Simulation summary

[BLYP] YNbO4 [P2/c], (010) surface, 10.8 Å film: ionization potential = 6.71 eV
[DFT (PBEsol)] hafnium diantimonide (HfSb2) [I4/mcm], (101) surface, 11.3 Å thick layer: density of states within about 0.2 eV of the Fermi level = 0.549 states/eV per atom
[DFT (PBEsol)] ordered Ba0.5Sr0.5AgSbSe3 [Pm]: volume = 26.4 Å³ per atom
[r2SCAN meta-GGA] Mg3HfTi2N6 [C2/m]: hole mass (harmonic mean over directions) = 0.439 m_e, shear modulus (Hill average) = 160.8 GPa, Young's modulus (Hill average) = 385.3 GPa, Poisson's ratio (Hill average) = 0.198, longitudinal speed of sound in a polycrystal = 8.559 km/s, transverse speed of sound in a polycrystal = 5.254 km/s
[HSE06 hybrid DFT] Cu2GeSeTe2 [Imm2], (100) surface, 8.5 Å thick layer (remark: doubtful): density of states within about 0.2 eV of the Fermi level = 0.093 states/eV per atom
[DFT (PBEsol)] MgLa2Y [P4mm], neutral V_{La} (next to 8 La and 4 Mg), 32-atom host supercell: density of states within about 0.4 eV of the Fermi level = 1.240 states/eV per atom
[DFT (PBEsol)] Co7Ni2 [P-31m]: net moment = 1.40 μB per atom
[r2SCAN meta-GGA] SrCa6Mg2 [P4/mmm], neutral Sr vacancy, 36-atom cell: mean outward shift of the defect site's first shell of neighbours = 0.068 Å, largest shift of a host atom = 0.136 Å
[BEEF-vdW] LaCr2Si2C [P4/mmm], neutral O_{i}, 24-atom host supercell: density of states within about 0.4 eV of the Fermi level = 0.622 states/eV per atom, spin polarisation near the Fermi level = 3.13 %, net spin moment of the cell = 6.898 μB, largest spin moment on one atom = 1.163 μB
[N12] Y2FeIr4P3 [P-4m2], Cr_{Fe}, substitution level 1/4 (remark: doubtful): density of states within about 0.4 eV of the Fermi level = 0.429 states/eV per atom, spin polarisation near the Fermi level = -5.60 %, net spin moment of the cell = 5.03 μB, largest spin moment on one atom = 2.176 μB
[HSE06 hybrid DFT] RbAgCdSe2 [I-4m2]: theoretical band gap = 1.57 eV
[DFT (PBEsol)] B20 PtAl [P213]: density of states within about 0.2 eV of the Fermi level = 0.216 states/eV per atom
[HSE06 hybrid DFT] YbH2O2Cl [P21/m], (010) surface, 5.3 Å film (remark: doubtful; 4f levels left out): theoretical band gap = 5.83 eV
[r²SCAN+D3(BJ)] Hf2ZnC [R-3m], (11-20) surface, 6.5 Å film: surface energy = 2.69 J/m²
[r2SCAN meta-GGA] half-Heusler TiNiGe [F-43m]: hole mass (harmonic mean over directions) = 0.799 m_e
[rVV10] ZrV2Te6 [C2/m] (remark: without LO-TO splitting): top optical phonon = 230 cm⁻¹